Within DFT-PBE, tetragonal B2MnRe2 [P4/mbm, tetragonal] is found to have a density of 14.54 g/cm³, an energy above competing phases of 105 meV/atom, a cohesive energy of 6.66 eV/atom and a states at Fermi level of 0.48 per eV per atom.
Within DFT-PBEsol, tetragonal ordered Mn2Ga0.5Al0.5 [P4/mmm, tetragonal] is found to have a density of 7.79 g/cm³ and a states at Fermi level of 1.03 per eV per atom.
Within DFT-r2SCAN, tetragonal Co2FeSb2Ti2 [P-4m2, tetragonal] is found to have a density of 8.00 g/cm³, a cohesive energy of 4.44 eV/atom and a states at Fermi level of 0.254 per eV per atom.
rhombohedral BeCs2K2P2 [R-3m, rhombohedral] was studied in LAK, where its density equals 2.67 g/cm³ and its energy above competing phases equals 11 meV/atom.